With r2SCAN+rVV10, we obtain for triclinic C$_{14}$H$_{28}$N$_{2}$O$_{8}$ (P$\bar{1}$) a first-order pressure coefficient of the electronic gap of -42.7 meV/GPa, a calculated change in band gap per unit volumetric strain of 0.86 eV, a calculated V(∂E$_{g}$^dir/∂V) of 0.61 eV and an inverse volume compressibility of 20.1 GPa.
Calculations on C8H26Br6O4S4Te (P-1) with r2SCAN+rVV10 yield a first-order pressure coefficient of the electronic gap of -89.2 meV/GPa, a calculated change in band gap per unit volumetric strain of 0.96 eV, a calculated V(∂E$_{g}$^dir/∂V) of 0.78 eV and an inverse volume compressibility of 10.7 GPa.
Calculations on rhombohedral Sr$_{4}$SnO$_{6}$ (R$\bar{3}$c) with r2SCAN meta-GGA yield a first-order pressure coefficient of the electronic gap of 66.8 meV/GPa, a calculated change in band gap per unit volumetric strain of -6.45 eV, a calculated V(∂E$_{g}$^dir/∂V) of -5.60 eV and an inverse volume compressibility of 96.5 GPa.
With r2SCAN+rVV10, we obtain for rhombohedral ordered CdTe$_{0.25}$Se$_{0.75}$ (R3m) a first-order pressure coefficient of the electronic gap of 27.7 meV/GPa, a calculated change in band gap per unit volumetric strain of -1.40 eV, a calculated V(∂E$_{g}$^dir/∂V) of -1.40 eV and an inverse volume compressibility of 50.5 GPa.
With r2SCAN meta-GGA, we obtain for CaTi(SO4)3 (R3c) a first-order pressure coefficient of the electronic gap of 67.3 meV/GPa, a calculated change in band gap per unit volumetric strain of -4.06 eV, a calculated V(∂E$_{g}$^dir/∂V) of -4.06 eV and an inverse volume compressibility of 60.3 GPa.
Calculations on tetragonal SrAgSeF (P4/nmm) with r2SCAN meta-GGA yield a first-order pressure coefficient of the electronic gap of 44.3 meV/GPa, a calculated change in band gap per unit volumetric strain of -2.58 eV, a calculated V(∂E$_{g}$^dir/∂V) of -2.58 eV and an inverse volume compressibility of 58.2 GPa.
Calculations on orthorhombic Sr$_{2}$Sb$_{2}$O$_{5}$ (Pnma) with r2SCAN meta-GGA yield a first-order pressure coefficient of the electronic gap of -36.0 meV/GPa, a calculated change in band gap per unit volumetric strain of 1.60 eV, a calculated V(∂E$_{g}$^dir/∂V) of 1.48 eV and an inverse volume compressibility of 44.3 GPa.
With r2SCAN meta-GGA, we obtain for SrLaCuGaO5 (Cm) a first-order pressure coefficient of the electronic gap of 2.4 meV/GPa, a calculated change in band gap per unit volumetric strain of -0.30 eV, a calculated V(∂E$_{g}$^dir/∂V) of -0.93 eV, a volume dependence of the magnetic moment, ∂ln m/∂ln V of 0.31 and an inverse volume compressibility of 123 GPa.
Calculations on triclinic BiNbF$_{10}$ (P$\bar{1}$) with r2SCAN+rVV10 yield a first-order pressure coefficient of the electronic gap of -55.1 meV/GPa, a calculated change in band gap per unit volumetric strain of 0.84 eV, a calculated V(∂E$_{g}$^dir/∂V) of 0.85 eV and an inverse volume compressibility of 15.2 GPa.
Calculations on triclinic C$_{8}$H$_{5}$NO$_{2}$ (P$\bar{1}$) with r2SCAN+rVV10 yield a first-order pressure coefficient of the electronic gap of -62.6 meV/GPa, a calculated change in band gap per unit volumetric strain of 0.87 eV, a calculated V(∂E$_{g}$^dir/∂V) of 0.86 eV and an inverse volume compressibility of 13.9 GPa.
With r2SCAN+rVV10, we obtain for orthorhombic KTlBr$_{4}$ (Pnna) a first-order pressure coefficient of the electronic gap of -82.5 meV/GPa, a calculated change in band gap per unit volumetric strain of 1.15 eV, a calculated V(∂E$_{g}$^dir/∂V) of 1.15 eV and an inverse volume compressibility of 14.0 GPa.
Calculations on rhombohedral Zn$_{2}$FeV$_{3}$O$_{8}$ (R$\bar{3}$m) with r2SCAN+U yield a first-order pressure coefficient of the electronic gap of -10.5 meV/GPa, a calculated change in band gap per unit volumetric strain of 1.97 eV, a calculated V(∂E$_{g}$^dir/∂V) of 1.92 eV, a volume dependence of the magnetic moment, ∂ln m/∂ln V of 0.22 and an inverse volume compressibility of 187 GPa.
With r2SCAN+rVV10, we obtain for monoclinic C$_{6}$H$_{10}$Ba$_{2}$O$_{12}$S$_{2}$ (P2$_{1}$/m) a first-order pressure coefficient of the electronic gap of 1.7 meV/GPa, a calculated change in band gap per unit volumetric strain of -0.05 eV, a calculated V(∂E$_{g}$^dir/∂V) of -0.05 eV and an inverse volume compressibility of 31.8 GPa.
Calculations on SrS3 (P-421m) with r2SCAN meta-GGA yield a first-order pressure coefficient of the electronic gap of -15.4 meV/GPa, a calculated change in band gap per unit volumetric strain of 0.65 eV, a calculated V(∂E$_{g}$^dir/∂V) of 0.66 eV and an inverse volume compressibility of 42.3 GPa.
Calculations on orthorhombic CsMgH$_{3}$ with r2SCAN meta-GGA yield a first-order pressure coefficient of the electronic gap of 97.6 meV/GPa, a calculated change in band gap per unit volumetric strain of -2.04 eV, a calculated V(∂E$_{g}$^dir/∂V) of -2.38 eV and an inverse volume compressibility of 20.9 GPa.
Calculations on Ba2Ca2P2Se (I4/mmm) with r2SCAN+rVV10 yield a first-order pressure coefficient of the electronic gap of -53.4 meV/GPa, a calculated change in band gap per unit volumetric strain of 2.16 eV, a calculated V(∂E$_{g}$^dir/∂V) of 1.69 eV and an inverse volume compressibility of 40.5 GPa.